Q: What does PBEsol give for S substituting for F in a sheet of UO2F2 (1 in 14)?
A: The calculated widest DOS gap near the Fermi level E_F is 1.547 eV and the calculated HOMO-LUMO gap is 0.550 eV.

Q: What does r2SCAN give for a neutral O interstitial in RbFeGaF6 [P312] (27-atom cell) (remark: doubtful)?
A: The calculated widest DOS gap near the Fermi level E_F is 1.738 eV.

Task: estimate the PBEsol result for rhenium incorporated on the silicon sublattice (Re_Si) in ilmenite-type MgSiO3 (site fraction 1/8) (remark: doubtful).
Answer: calculated widest DOS gap near the Fermi level E_F 2.317 eV
Experimentally, undoped MgSiO3 (enstatite, Pbca) has a band gap of 8.8 eV (300 K, normal-incidence specular reflectance).

Q: What does LC-ωPBE give for BaTiAs2O8 [P-3, No. 147]?
A: The calculated widest DOS gap near the Fermi level E_F is 10.16 eV and the calculated HOMO-LUMO gap is 10.16 eV.

Q: What does HSE06 give for ScAg2CoF7 [Imma, No. 74] (remark: not the ground state; doubtful: the result may owe much to the strain of another method's geometry)?
A: The calculated widest DOS gap near the Fermi level E_F is 2.775 eV and the calculated HOMO-LUMO gap is 2.775 eV.

Task: estimate the HISS result for a neutral vacant oxygen site (Va_O) (site 3 of 4) in Gd2ZnO4 [C2/m, No. 12] (simulation box of 28 atoms).
Answer: calculated widest DOS gap near the Fermi level E_F 3.514 eV, calculated HOMO-LUMO gap 3.514 eV, total spin magnetic moment of the cell 56 μ_B and highest spin moment of any atom 6.926 μ_B

Task: estimate the B3LYP result for bismuth incorporated on the silver sublattice (Bi_Ag) in Ag2O3 [Fdd2, No. 43] (site fraction 1/12).
Answer: calculated widest DOS gap near the Fermi level E_F 0.829 eV and calculated HOMO-LUMO gap 0.826 eV

Q: What does r2SCAN0 give for a neutral arsenic-on-antimony antisite (As_Sb) in Cs4Au2AsSb [Amm2, No. 38] (simulation box of 32 atoms)?
A: The calculated widest DOS gap near the Fermi level E_F is 2.359 eV and the calculated HOMO-LUMO gap is 2.359 eV.

Task: estimate the r2SCAN result for GaAl7P7As [Cm, No. 8].
Answer: calculated widest DOS gap near the Fermi level E_F 1.821 eV and calculated HOMO-LUMO gap 1.821 eV

Q: What does DD-r2SCANH give for a neutral tin interstitial (Sn_i) in SnGe2SiSe8 [P-4, No. 81] (simulation box of 48 atoms)?
A: The calculated widest DOS gap near the Fermi level E_F is 2.358 eV and the calculated HOMO-LUMO gap is 2.358 eV.

Task: estimate the HSE06 result for fluorine incorporated on the chlorine sublattice (F_Cl) (4-fold site) in RbBeCl3 [C2/m, No. 12] (site fraction 1/18).
Answer: calculated widest DOS gap near the Fermi level E_F 6.846 eV and calculated HOMO-LUMO gap 6.846 eV

Task: estimate the SOGGA result for Cd3Zn3SeTe5 [P1, No. 1].
Answer: calculated widest DOS gap near the Fermi level E_F 0.282 eV and calculated HOMO-LUMO gap 0.282 eV